DFT results

* zirconium tin sulfide ZrSn3S8, freestanding sheet, +0.75% in-plane uniaxial strain perpendicular to the shortest lattice vector: PBE lateral strain ε_lat (in-plane) -0.159 %
* ScGe2SbTe5 in P3m1, no. 156: rev-vdW-DF2 (remark: doubtful) electron band mass 0.25 m₀
* CuCrS2 in R3m, +1% biaxial strain in the (0001) plane: r2SCAN lowest zone-centre optic mode frequency (negative when imaginary) 82.32 cm⁻¹
* aluminum tantalum vanadium oxide Al2TaVO8 in Cm, no. 8: PBEsol (remark: doubtful) electron band mass 3.25 m₀